Calculated properties

We ran DFT (r2SCAN) on Ta2Pd8Al (Immm) and found that its Fermi-level density of states is 0.36 per eV per atom.

We ran r2SCAN+rVV10 on Co3AuSb12 (R-3, #148) and found that its Fermi-level density of states is 0.44 per eV per atom.

When Sc8FeGa3 (P6_3mc, #186) is calculated with DFT (r2SCAN), the Fermi-level density of states is 0.67 per eV per atom.

When LiAg4Cl7 (Cm) is calculated with DFT (r2SCAN), the Fermi-level density of states is 0.57 per eV per atom.